Compound, Functional, Remark, Result
Na4OI2(001) [I4/mmm] on YCuS2(100) [Pnma], r2SCAN+rVV10 with HSE06 band edges, -, band offset VBM(Na4OI2) − VBM(YCuS2) 0.294 eV; band offset CBM(Na4OI2) − CBM(YCuS2) 1.37 eV
HfO2(100) [P4_2/nmc] on NiSi3P4(102) [I-42m], r2SCAN+rVV10 with HSE06 band edges, -, band offset VBM(HfO2) − VBM(NiSi3P4) -4.81 eV; band offset CBM(HfO2) − CBM(NiSi3P4) 0.582 eV
GaP(110) [F-43m] on SrIn2O4(001) [Pnma], r2SCAN+rVV10 with HSE06 band edges, -, band offset VBM(GaP) − VBM(SrIn2O4) 1.72 eV; band offset CBM(GaP) − CBM(SrIn2O4) 0.442 eV
ZnS(10-10) [P6_3mc] [4H polytype] on YInO3(11-20) [P6_3cm], r2SCAN+rVV10 with HSE06 band edges, -, band offset VBM(ZnS) − VBM(YInO3) 1.31 eV; band offset CBM(ZnS) − CBM(YInO3) 1.18 eV
LiI(100) [Fm-3m] on BaSnO3(100) [Pm-3m], r2SCAN+rVV10 with HSE06 band edges, -, band offset VBM(LiI) − VBM(BaSnO3) 2.01 eV; band offset CBM(LiI) − CBM(BaSnO3) 4.39 eV
Bi2Te3(0001) [R-3m] on YNbO4(010) [C2/c], r2SCAN+rVV10 with HSE06 band edges, -, band offset VBM(Bi2Te3) − VBM(YNbO4) 2.95 eV; band offset CBM(Bi2Te3) − CBM(YNbO4) -1.97 eV
"GaAs(111)A [F-43m] on RuGa2(001) [Fddd], lattice match 2", r2SCAN+rVV10 with HSE06 band edges, -, band offset VBM(GaAs) − VBM(RuGa2) -0.450 eV; band offset CBM(GaAs) − CBM(RuGa2) 0.266 eV
PbSe(100) [Fm-3m] on Ba2ZnSb2(010) [Ibam], r2SCAN+rVV10 with HSE06 band edges, -, band offset VBM(PbSe) − VBM(Ba2ZnSb2) -0.549 eV; band offset CBM(PbSe) − CBM(Ba2ZnSb2) -0.854 eV
Fm-3m Rb2PtCl6(111) on R-3m Ba3As2O8(0001), r2SCAN+rVV10 with HSE06 band edges, -, band offset VBM(Rb2PtCl6) − VBM(Ba3As2O8) -1.11 eV; band offset CBM(Rb2PtCl6) − CBM(Ba3As2O8) -4.37 eV
F-43m AlAs(110) on I4/mmm Ca4Bi2O(001), r2SCAN+rVV10 with HSE06 band edges, -, band offset VBM(AlAs) − VBM(Ca4Bi2O) -1.37 eV; band offset CBM(AlAs) − CBM(Ca4Bi2O) -0.316 eV
RbHoS2(10-14) [R-3m] on InBO3(10-11) [R-3c], r2SCAN+rVV10 with HSE06 band edges, 4f levels left out, band offset VBM(RbHoS2) − VBM(InBO3) 2.26 eV; band offset CBM(RbHoS2) − CBM(InBO3) 0.651 eV
HfS3(001) [P2_1/m] on ScAuSn(110) [F-43m], r2SCAN+rVV10 with HSE06 band edges, -, band offset VBM(HfS3) − VBM(ScAuSn) -1.89 eV; band offset CBM(HfS3) − CBM(ScAuSn) -0.110 eV
CdSe(100) [F-43m] on BaTiO3(100) [Amm2], r2SCAN+rVV10 with HSE06 band edges, -, band offset VBM(CdSe) − VBM(BaTiO3) 2.34 eV; band offset CBM(CdSe) − CBM(BaTiO3) 0.215 eV
Pmn21 Cu3AsS4(010) on Fm-3m Li2Se(111), r2SCAN+rVV10 with HSE06 band edges, -, band offset VBM(Cu3AsS4) − VBM(Li2Se) -0.325 eV; band offset CBM(Cu3AsS4) − CBM(Li2Se) -3.03 eV
CaWO4(001) [I4_1/a] on CdSe(11-20) [P6_3mc], r2SCAN+rVV10 with HSE06 band edges, -, band offset VBM(CaWO4) − VBM(CdSe) -2.81 eV; band offset CBM(CaWO4) − CBM(CdSe) 1.32 eV
Ge2Sb2Te5(0001) [P-3m1] on MgI2(0001) [P-3m1], r2SCAN+rVV10 with HSE06 band edges, -, band offset VBM(Ge2Sb2Te5) − VBM(MgI2) 2.24 eV; band offset CBM(Ge2Sb2Te5) − CBM(MgI2) -1.57 eV
AgAlSe2(101) [I-42d] on In4Sn3O12(001) [P-1], r2SCAN+rVV10 with HSE06 band edges, -, band offset VBM(AgAlSe2) − VBM(In4Sn3O12) 2.41 eV; band offset CBM(AgAlSe2) − CBM(In4Sn3O12) 1.94 eV
Cu2ZnSiS4(010) [Pmn2_1] on GaS(0001) [P6_3/mmc], r2SCAN+rVV10 with HSE06 band edges, -, band offset VBM(Cu2ZnSiS4) − VBM(GaS) 0.944 eV; band offset CBM(Cu2ZnSiS4) − CBM(GaS) 1.37 eV
BP(110) [F-43m] on InGaO3(10-12) [P6_3/mmc], r2SCAN+rVV10 with HSE06 band edges, -, band offset VBM(BP) − VBM(InGaO3) 2.83 eV; band offset CBM(BP) − CBM(InGaO3) 1.49 eV
"BN(0001) [P6_3/mmc] on GaSb(111)A [F-43m], lattice match 2", r2SCAN+rVV10 with HSE06 band edges, -, band offset VBM(BN) − VBM(GaSb) -2.87 eV; band offset CBM(BN) − CBM(GaSb) 2.04 eV
MgF2(100) [P4_2/mnm] on Ca4P2O(001) [I4/mmm], r2SCAN+rVV10 with HSE06 band edges, -, band offset VBM(MgF2) − VBM(Ca4P2O) -6.10 eV; band offset CBM(MgF2) − CBM(Ca4P2O) 1.50 eV
InSb(111)A [F-43m] on CaMg2N2(0001) [P-3m1], r2SCAN+rVV10 with HSE06 band edges, -, band offset VBM(InSb) − VBM(CaMg2N2) 0.877 eV; band offset CBM(InSb) − CBM(CaMg2N2) -2.34 eV
"CaHBr(001) [P4/nmm] on GaAs(100) [F-43m], lattice match 2", r2SCAN+rVV10 with HSE06 band edges, -, band offset VBM(CaHBr) − VBM(GaAs) -2.63 eV; band offset CBM(CaHBr) − CBM(GaAs) 1.22 eV
MgB9N(0001) [R-3m] on Li2O(111) [Fm-3m], r2SCAN+rVV10 with HSE06 band edges, -, band offset VBM(MgB9N) − VBM(Li2O) 1.68 eV; band offset CBM(MgB9N) − CBM(Li2O) -2.64 eV
I-42d ZnSnP2(100) on C2/c Ba2ZnO3(001), r2SCAN+rVV10 with HSE06 band edges, -, band offset VBM(ZnSnP2) − VBM(Ba2ZnO3) 1.44 eV; band offset CBM(ZnSnP2) − CBM(Ba2ZnO3) -1.31 eV
SrGeO3(10-1) [C2/c] on SrSiO3(10-1) [C2/c], r2SCAN+rVV10 with HSE06 band edges, -, band offset VBM(SrGeO3) − VBM(SrSiO3) 0.103 eV; band offset CBM(SrGeO3) − CBM(SrSiO3) -1.09 eV
BaZnO2(01-12) [P3_121] on Ba2In2O5(100) [Ima2], r2SCAN+rVV10 with HSE06 band edges, -, band offset VBM(BaZnO2) − VBM(Ba2In2O5) -0.558 eV; band offset CBM(BaZnO2) − CBM(Ba2In2O5) 1.24 eV
InNbO4(010) [P2/c] on Ta2O5(111) [C2/c], r2SCAN+rVV10 with HSE06 band edges, -, band offset VBM(InNbO4) − VBM(Ta2O5) -0.275 eV; band offset CBM(InNbO4) − CBM(Ta2O5) -0.0929 eV
Pnma CaH2(011) on Fd-3m Si(100), r2SCAN+rVV10 with HSE06 band edges, -, band offset VBM(CaH2) − VBM(Si) -1.69 eV; band offset CBM(CaH2) − CBM(Si) 1.32 eV
KI(100) [Fm-3m] on SiO2(001) [I-42d], r2SCAN+rVV10 with HSE06 band edges, -, band offset VBM(KI) − VBM(SiO2) 3.07 eV; band offset CBM(KI) − CBM(SiO2) -0.0492 eV
"Ca2Sn(001) [Pnma] on Sr2Si(001) [Pnma], lattice match 2", r2SCAN+rVV10 with HSE06 band edges, -, band offset VBM(Ca2Sn) − VBM(Sr2Si) 0.552 eV; band offset CBM(Ca2Sn) − CBM(Sr2Si) 0.140 eV
CdSnAs2(110) [I-42d] on AlSb(110) [F-43m], r2SCAN+rVV10 with HSE06 band edges, -, band offset VBM(CdSnAs2) − VBM(AlSb) -0.0592 eV; band offset CBM(CdSnAs2) − CBM(AlSb) -1.42 eV